First-principles data

| Compound | Symmetry | System | Method | Remark | Result |
|---|---|---|---|---|---|
| TlIn2GaO5 | P63/mmc | - | DFT-r2SCAN | - | ρ_calc 8.13 g/cm³; ΔE vs. competing phases 52 meV/atom; E_coh 4.33 eV/atom |
| Cs2NaYI6 | P21/c, monoclinic | - | DFT-r2SCAN | - | V/N 46 Å³/atom |
| Ba7Nb6O21 | R-3m, rhombohedral | - | r2SCAN+rVV10 | - | V/N 14 Å³/atom |
| FeSiB | C2/m, monoclinic | (11-1) surface | DFT-r2SCAN | - | vacuum work function 4.9 eV |
| LiTl2CeF6 | Fm-3m, cubic | - | r2SCAN+U | the magnetic order is undecided | net magnetization 0.1 μB/atom |
| zinc-blende gallium antimonide | - | - | HSE06+D3 | - | net magnetization 0.0 μB/atom |
| Sr2IrTaO6 | I4/m | Na on Sr's site | a hydrogen-like model (on r2SCAN's band mass) | a hydrogen-like estimate | depth of the defect's deepest level from the nearer band edge 0.07 eV; EA − EV of the dopant 0.07 eV |
| Y4C5 | Pbam, orthorhombic | (100) surface | r2SCAN+rVV10 | - | vacuum work function 3.5 eV |